DFT results

crystal, space group, system, functional, remark, result
tetragonal Sn3In2O6, I4/mmm, -, SevenNet-l3i5 (machine-learned potential), doubtful: it relaxed to a cell whose proportions differ from the given one's by over 8%; without LO-TO splitting, top optical phonon 510 cm⁻¹
monoclinic ordered K0.5Na0.5CrSe2, C2/m, antiferromagnetic order between adjacent (010) planes, vdW-DF-cx, -, net moment 0.00 μB per atom